Calculations on BaMgPF (space group P4/nmm) (absolute temperature 300 K) with r²SCAN yield a lattice thermal conductivity of 5.8 W m⁻¹ K⁻¹, a κ_lat without phonon-isotope scattering of 5.9 W m⁻¹ K⁻¹, a lattice thermal conductivity including grain-boundary scattering (100 nm grains) of 3.8 W m⁻¹ K⁻¹, a thermal diffusivity α (lattice only) of 3.4 mm²/s, an isochoric heat capacity per unit volume of 1.71 MJ/(m³ K) and a C_v-weighted anharmonic phonon linewidth as % of frequency of 1.4.
With r²SCAN, we obtain for Gd4GeO8 (space group Pnma) (at 600 K) a κ_L along a of 1.3 W m⁻¹ K⁻¹, a b-axis lattice thermal conductivity of 1.7 W m⁻¹ K⁻¹ and a lattice thermal conductivity along [001] of 1.7 W m⁻¹ K⁻¹.
With r²SCAN, we obtain for Ca5P8 (space group C2/m) (absolute temperature 600 K) a κ_L along a of 2.4 W m⁻¹ K⁻¹, a b-axis lattice thermal conductivity of 2.4 W m⁻¹ K⁻¹ and a lattice thermal conductivity along [001] of 2.8 W m⁻¹ K⁻¹.
With r²SCAN, we obtain for infinite-layer SrCuO2 (absolute temperature 300 K) a lattice thermal conductivity of 9.9 W m⁻¹ K⁻¹, a κ_lat without phonon-isotope scattering of 10 W m⁻¹ K⁻¹, a lattice thermal conductivity including grain-boundary scattering (100 nm grains) of 7.0 W m⁻¹ K⁻¹, a thermal diffusivity α (lattice only) of 3.7 mm²/s, an isochoric heat capacity per unit volume of 2.71 MJ/(m³ K) and a C_v-weighted anharmonic phonon linewidth as % of frequency of 2.4.
With r²SCAN, we obtain for Pb5ZrTi4O15 (space group Cmm2) (absolute temperature 300 K) a κ_L along a of 2.6 W m⁻¹ K⁻¹, a b-axis lattice thermal conductivity of 2.7 W m⁻¹ K⁻¹ and a lattice thermal conductivity along [001] of 1.8 W m⁻¹ K⁻¹.
Calculations on Nd4O4Se3 (space group Amm2) (absolute temperature 600 K) with r²SCAN yield a lattice thermal conductivity of 2.6 W m⁻¹ K⁻¹, a κ_lat without phonon-isotope scattering of 2.6 W m⁻¹ K⁻¹, a lattice thermal conductivity including grain-boundary scattering (100 nm grains) of 2.1 W m⁻¹ K⁻¹, a thermal diffusivity α (lattice only) of 1.3 mm²/s, an isochoric heat capacity per unit volume of 1.99 MJ/(m³ K) and a C_v-weighted anharmonic phonon linewidth as % of frequency of 3.1.
Calculations on Y2AgAuO4 (space group P-6m2) (absolute temperature 300 K) with r²SCAN yield a lattice thermal conductivity of 13 W m⁻¹ K⁻¹, a κ_lat without phonon-isotope scattering of 13 W m⁻¹ K⁻¹, a lattice thermal conductivity including grain-boundary scattering (100 nm grains) of 7.5 W m⁻¹ K⁻¹, a thermal diffusivity α (lattice only) of 6.2 mm²/s, an isochoric heat capacity per unit volume of 2.09 MJ/(m³ K) and a C_v-weighted anharmonic phonon linewidth as % of frequency of 1.6.
With r²SCAN, we obtain for Mg2ScNbO6 (space group R3) (absolute temperature 300 K) a κ_L along a of 8.7 W m⁻¹ K⁻¹, a b-axis lattice thermal conductivity of 8.7 W m⁻¹ K⁻¹ and a lattice thermal conductivity along [001] of 8.9 W m⁻¹ K⁻¹.
With r2SCAN+rVV10, we obtain for BaCaZnSb2 (space group Cmc21) (absolute temperature 300 K) a lattice thermal conductivity of 1.9 W m⁻¹ K⁻¹, a κ_lat without phonon-isotope scattering of 2.0 W m⁻¹ K⁻¹, a lattice thermal conductivity including grain-boundary scattering (100 nm grains) of 1.5 W m⁻¹ K⁻¹, a thermal diffusivity α (lattice only) of 1.5 mm²/s, an isochoric heat capacity per unit volume of 1.29 MJ/(m³ K) and a C_v-weighted anharmonic phonon linewidth as % of frequency of 1.6.
With r2SCAN+U, we obtain for Sr3CaMn2O8 (space group P4mm) (absolute temperature 300 K) a κ_L along a of 5.2 W m⁻¹ K⁻¹, a b-axis lattice thermal conductivity of 5.2 W m⁻¹ K⁻¹ and a lattice thermal conductivity along [001] of 2.7 W m⁻¹ K⁻¹.
Calculations on β-CdP2 (space group P43212) (absolute temperature 600 K) with r²SCAN yield a lattice thermal conductivity of 3.8 W m⁻¹ K⁻¹, a κ_lat without phonon-isotope scattering of 3.9 W m⁻¹ K⁻¹, a lattice thermal conductivity including grain-boundary scattering (100 nm grains) of 1.7 W m⁻¹ K⁻¹, a thermal diffusivity α (lattice only) of 2.2 mm²/s, an isochoric heat capacity per unit volume of 1.71 MJ/(m³ K) and a C_v-weighted anharmonic phonon linewidth as % of frequency of 2.7.
With r2SCAN+rVV10, we obtain for Hg2SnSe4 (space group I-4) (absolute temperature 300 K) a κ_L along a of 1.1 W m⁻¹ K⁻¹, a b-axis lattice thermal conductivity of 1.1 W m⁻¹ K⁻¹ and a lattice thermal conductivity along [001] of 0.78 W m⁻¹ K⁻¹.
Calculations on LiBa2ReN4 (space group P21/m) (absolute temperature 600 K) with r²SCAN yield a κ_L along a of 1.3 W m⁻¹ K⁻¹, a b-axis lattice thermal conductivity of 2.2 W m⁻¹ K⁻¹ and a lattice thermal conductivity along [001] of 1.2 W m⁻¹ K⁻¹.
Calculations on Sb4Te3 (space group R-3m) (absolute temperature 300 K) with r2SCAN+rVV10 (remark: metallic, and in good metals electrons carry most of the heat; the lattice part leaves out scattering by electrons, so may be too high) yield a κ_L along a of 2.1 W m⁻¹ K⁻¹, a b-axis lattice thermal conductivity of 2.1 W m⁻¹ K⁻¹ and a lattice thermal conductivity along [001] of 0.61 W m⁻¹ K⁻¹.
With r²SCAN, we obtain for perovskite NaOsO3 (absolute temperature 600 K) a κ_L along a of 4.7 W m⁻¹ K⁻¹, a b-axis lattice thermal conductivity of 4.6 W m⁻¹ K⁻¹ and a lattice thermal conductivity along [001] of 4.8 W m⁻¹ K⁻¹.
With r2SCAN+rVV10, we obtain for CuMnIn2Te4 (space group I-42m) (absolute temperature 300 K) (remark: metallic, and in good metals electrons carry most of the heat; the lattice part leaves out scattering by electrons, so may be too high) a κ_L along a of 1.7 W m⁻¹ K⁻¹, a b-axis lattice thermal conductivity of 1.7 W m⁻¹ K⁻¹ and a lattice thermal conductivity along [001] of 1.4 W m⁻¹ K⁻¹.
Calculations on Ba5Ti2N6 (space group P-1) (at 300 K) with r²SCAN yield a lattice thermal conductivity of 1.3 W m⁻¹ K⁻¹, a κ_lat without phonon-isotope scattering of 1.3 W m⁻¹ K⁻¹, a lattice thermal conductivity including grain-boundary scattering (100 nm grains) of 1.1 W m⁻¹ K⁻¹, a thermal diffusivity α (lattice only) of 0.73 mm²/s, an isochoric heat capacity per unit volume of 1.74 MJ/(m³ K) and a C_v-weighted anharmonic phonon linewidth as % of frequency of 3.5.
Calculations on ZnMnGa4S8 (space group C2) (at 600 K) with r²SCAN yield a lattice thermal conductivity of 4.9 W m⁻¹ K⁻¹, a κ_lat without phonon-isotope scattering of 4.9 W m⁻¹ K⁻¹, a lattice thermal conductivity including grain-boundary scattering (100 nm grains) of 2.9 W m⁻¹ K⁻¹, a thermal diffusivity α (lattice only) of 2.6 mm²/s, an isochoric heat capacity per unit volume of 1.88 MJ/(m³ K) and a C_v-weighted anharmonic phonon linewidth as % of frequency of 2.2.
With r²SCAN, we obtain for ZnBeS2 (space group Pna21) (at 300 K) a lattice thermal conductivity of 19 W m⁻¹ K⁻¹, a κ_lat without phonon-isotope scattering of 19 W m⁻¹ K⁻¹, a lattice thermal conductivity including grain-boundary scattering (100 nm grains) of 5.7 W m⁻¹ K⁻¹, a thermal diffusivity α (lattice only) of 9.3 mm²/s, an isochoric heat capacity per unit volume of 2.02 MJ/(m³ K) and a C_v-weighted anharmonic phonon linewidth as % of frequency of 0.69.
Calculations on Ni2CoTeO6 (space group R3) (absolute temperature 600 K) with r2SCAN+U yield a lattice thermal conductivity of 5.1 W m⁻¹ K⁻¹, a κ_lat without phonon-isotope scattering of 5.1 W m⁻¹ K⁻¹, a lattice thermal conductivity including grain-boundary scattering (100 nm grains) of 3.6 W m⁻¹ K⁻¹, a thermal diffusivity α (lattice only) of 1.4 mm²/s, an isochoric heat capacity per unit volume of 3.63 MJ/(m³ K) and a C_v-weighted anharmonic phonon linewidth as % of frequency of 3.2.
Calculations on TaVO4 (space group P21/c) (absolute temperature 600 K) with r2SCAN+U yield a lattice thermal conductivity of 5.4 W m⁻¹ K⁻¹, a κ_lat without phonon-isotope scattering of 5.4 W m⁻¹ K⁻¹, a lattice thermal conductivity including grain-boundary scattering (100 nm grains) of 4.7 W m⁻¹ K⁻¹, a thermal diffusivity α (lattice only) of 1.6 mm²/s, an isochoric heat capacity per unit volume of 3.43 MJ/(m³ K) and a C_v-weighted anharmonic phonon linewidth as % of frequency of 4.7.
With r²SCAN, we obtain for alpha-Mg2GeO4 (absolute temperature 300 K) a lattice thermal conductivity of 8.1 W m⁻¹ K⁻¹, a κ_lat without phonon-isotope scattering of 8.3 W m⁻¹ K⁻¹, a lattice thermal conductivity including grain-boundary scattering (100 nm grains) of 5.4 W m⁻¹ K⁻¹, a thermal diffusivity α (lattice only) of 2.9 mm²/s, an isochoric heat capacity per unit volume of 2.76 MJ/(m³ K) and a C_v-weighted anharmonic phonon linewidth as % of frequency of 1.5.
With r2SCAN+U, we obtain for ScZrMoO6 (space group P42nm) (at 300 K) a κ_L along a of 5.9 W m⁻¹ K⁻¹, a b-axis lattice thermal conductivity of 5.9 W m⁻¹ K⁻¹ and a lattice thermal conductivity along [001] of 5.5 W m⁻¹ K⁻¹.
Calculations on AgIn5Se4S4 (space group P-42m) (absolute temperature 600 K) with r2SCAN+rVV10 yield a κ_L along a of 1.0 W m⁻¹ K⁻¹, a b-axis lattice thermal conductivity of 1.0 W m⁻¹ K⁻¹ and a lattice thermal conductivity along [001] of 0.46 W m⁻¹ K⁻¹.
Calculations on InGeAsS (space group P3m1) (absolute temperature 600 K) with r2SCAN+rVV10 yield a lattice thermal conductivity of 6.5 W m⁻¹ K⁻¹, a κ_lat without phonon-isotope scattering of 6.6 W m⁻¹ K⁻¹, a lattice thermal conductivity including grain-boundary scattering (100 nm grains) of 4.4 W m⁻¹ K⁻¹, a thermal diffusivity α (lattice only) of 4.0 mm²/s, an isochoric heat capacity per unit volume of 1.61 MJ/(m³ K) and a C_v-weighted anharmonic phonon linewidth as % of frequency of 1.5.
In experiments on AgGaTe2 (chalcopyrite, I-42d), the thermal conductivity is 1 W/(m K) (300 K). With r2SCAN+rVV10, we obtain for AgGaTe2 (space group R3m) (absolute temperature 300 K) (remark: metallic, and in good metals electrons carry most of the heat; the lattice part leaves out scattering by electrons, so may be too high) a κ_L along a of 1.7 W m⁻¹ K⁻¹, a b-axis lattice thermal conductivity of 1.7 W m⁻¹ K⁻¹ and a lattice thermal conductivity along [001] of 1.2 W m⁻¹ K⁻¹.
With r2SCAN+rVV10, we obtain for MgIn2Se4 (space group R-3m) (absolute temperature 300 K) a lattice thermal conductivity of 6.5 W m⁻¹ K⁻¹, a κ_lat without phonon-isotope scattering of 6.6 W m⁻¹ K⁻¹, a lattice thermal conductivity including grain-boundary scattering (100 nm grains) of 4.0 W m⁻¹ K⁻¹, a thermal diffusivity α (lattice only) of 4.4 mm²/s, an isochoric heat capacity per unit volume of 1.45 MJ/(m³ K) and a C_v-weighted anharmonic phonon linewidth as % of frequency of 1.7.
With r2SCAN+rVV10, we obtain for K2BiScTe4 (space group P2/m) (absolute temperature 300 K) a κ_L along a of 2.0 W m⁻¹ K⁻¹, a b-axis lattice thermal conductivity of 2.3 W m⁻¹ K⁻¹ and a lattice thermal conductivity along [001] of 1.4 W m⁻¹ K⁻¹.
With r2SCAN+rVV10, we obtain for Mg4ZnSe5 (space group R3m) (absolute temperature 300 K) a κ_L along a of 15 W m⁻¹ K⁻¹, a b-axis lattice thermal conductivity of 15 W m⁻¹ K⁻¹ and a lattice thermal conductivity along [001] of 11 W m⁻¹ K⁻¹.
With r2SCAN+rVV10, we obtain for ScAsS3 (space group Pnma) (absolute temperature 300 K) a lattice thermal conductivity of 3.8 W m⁻¹ K⁻¹, a κ_lat without phonon-isotope scattering of 3.9 W m⁻¹ K⁻¹, a lattice thermal conductivity including grain-boundary scattering (100 nm grains) of 2.9 W m⁻¹ K⁻¹, a thermal diffusivity α (lattice only) of 2.3 mm²/s, an isochoric heat capacity per unit volume of 1.68 MJ/(m³ K) and a C_v-weighted anharmonic phonon linewidth as % of frequency of 1.8.
Calculations on La2Ta3O8S2 (space group Pnnm) (absolute temperature 300 K) with r²SCAN yield a κ_L along a of 4.5 W m⁻¹ K⁻¹, a b-axis lattice thermal conductivity of 3.1 W m⁻¹ K⁻¹ and a lattice thermal conductivity along [001] of 5.7 W m⁻¹ K⁻¹.
Calculations on CaVSi2O6 (space group C2/c) (absolute temperature 300 K) with r2SCAN+U yield a κ_L along a of 7.2 W m⁻¹ K⁻¹, a b-axis lattice thermal conductivity of 6.2 W m⁻¹ K⁻¹ and a lattice thermal conductivity along [001] of 11 W m⁻¹ K⁻¹.